DFT results

cubic yttrium gold antimonide (YAu4Sb) (F-43m); r2SCAN; interband imaginary permittivity ε″ at 0.5 eV 40; interband imaginary permittivity ε″ at 0.75 eV 57; interband imaginary permittivity ε″ at 1 eV 47; interband imaginary permittivity ε″ at 1.25 eV 42; interband imaginary permittivity ε″ at 1.5 eV 42; interband imaginary permittivity ε″ at 2 eV 36
orthorhombic lithium palladium silver hydride (LiPd2AgH2) (Cmmm); r2SCAN; interband imaginary permittivity ε″ at 3 eV 9.0; interband imaginary permittivity ε″ at 5 eV 3.7
rhombohedral Rh-Au-Bi compound RhAuBi6 (R-3); r2SCAN+rVV10; interband imaginary permittivity ε″ at 3 eV 14; interband imaginary permittivity ε″ at 5 eV 5.0
hexagonal magnesium palladium gallium silicide (Mg3PdGa3Si2) (P-62m); r2SCAN; interband imaginary permittivity ε″ at 3 eV 27; interband imaginary permittivity ε″ at 5 eV 6.1
orthorhombic Mg-Au-Ga compound Mg5Au2Ga (Pbam); r2SCAN; interband imaginary permittivity ε″ at 3 eV 7.1; interband imaginary permittivity ε″ at 5 eV 2.7
tetragonal titanium aluminum germanide (Ti4AlGe7) (I-4m2); r2SCAN; interband imaginary permittivity ε″ at 3 eV 22; interband imaginary permittivity ε″ at 5 eV 15
β-NbH; r2SCAN; interband imaginary permittivity ε″ at 0.5 eV 30; interband imaginary permittivity ε″ at 0.75 eV 31; interband imaginary permittivity ε″ at 1 eV 31; interband imaginary permittivity ε″ at 1.25 eV 28; interband imaginary permittivity ε″ at 1.5 eV 24; interband imaginary permittivity ε″ at 2 eV 21
BaZn2Al3 (P6/mmm); r2SCAN; interband imaginary permittivity ε″ at 0.5 eV 67; interband imaginary permittivity ε″ at 0.75 eV 52; interband imaginary permittivity ε″ at 1 eV 33; interband imaginary permittivity ε″ at 1.25 eV 22; interband imaginary permittivity ε″ at 1.5 eV 22; interband imaginary permittivity ε″ at 2 eV 30